Simulation summary

DFT-r2SCAN gives a Zn atom (bonded to 4 O; 3.82 Å from the defect) at an O vacancy holding two H (charge 0; as two H on metals; the missing O was bonded to 2 In and 1 Ga; nearest metals Ga at 1.9 Å, In at 2.3 Å, In at 2.3 Å, In at 3.5 Å and Zn at 4.0 Å) in low-density non-crystalline InGaZnO₄ (mass density 4.75 g/cm³) (remark: not checked against measurements; a learned potential made the glass; with the core hole its sign may differ) a Zn 1s BE shift (initial state only) vs. mean Zn BE of the defect-free film of -0.46 eV and an initial-state Zn 1s core-level binding energy shift relative to the same atom in the defect-free structure of 0.07 eV.